Computed values

Within r2SCAN+rVV10, the reaction Si-C + H2 → Si-H + H-C of one molecule with one Si-C bond in organosilicate glass (SiCOH) with CH2 as a quarter of its bridges (modelled as Si32C16O48H32) (at one 1.86 Å bond picked for a low transition state, with the attacked Si bonded to 1 O and 3 C, and the leaving C to 2 H and 2 Si at angles of 99°, 107° and 132° to the bond) (remark: not checked against measurements; the glass is a bond-switching model) is found to have an energy of the molecule beside the bond before it reacts (relative to the free gas and the empty glass) of -0.01 eV.

The reaction Si-CH3 + HCl → Si-Cl + CH4 of one molecule with one Si-CH3 bond in organosilicate glass (SiCOH) with one methyl group to each Si (modelled as Si22C22O33H66) (at one 1.84 Å bond picked as typical, with the attacked Si bonded to 3 O and 1 C, and the leaving C to 3 H and 1 Si at angles of 111°, 111° and 111° to the bond) was studied in PBE0-D3(BJ) on r2SCAN+rVV10 geometries (remark: not checked against measurements; the glass is a bond-switching model), where its energy of the molecule beside the bond before it reacts (relative to the free gas and the empty glass) equals -0.49 eV.

Within r2SCAN on r2SCAN+rVV10 geometries, the reaction Si-N + NH3 → Si-NH2 + H-N of one molecule with one Si-N bond in hydrogenated amorphous silicon nitride (SiN:H) with 20% H (modelled as Si44N62H26) (at one 1.71 Å bond picked as typical, with the attacked Si bonded to 4 N, and the leaving N to 3 Si at angles of 111° and 131° to the bond) (remark: not checked against measurements; the glass is a bond-switching model) is found to have an energy of the molecule beside the bond before it reacts (relative to the free gas and the empty glass) of 1.29 eV.

Within PBE0-D3(BJ) on r2SCAN+rVV10 geometries, the reaction Si-N + H2 → Si-H + H-N of one molecule with one Si-N bond in non-crystalline SiCN hydrogenated to 39 at.% H (cell formula Si36N22C28H54) (for scission of one 1.75 Å bond chosen for a low saddle-point energy, between the attacked Si (bonded to 2 N, 2 C) and the leaving N (bonded to 1 H, 2 Si, at 108° and 115° to the bond)) (remark: not checked against measurements; the glass is a bond-switching model) is found to have an energy of the molecule beside the bond before it reacts (relative to the free gas and the empty glass) of -0.13 eV.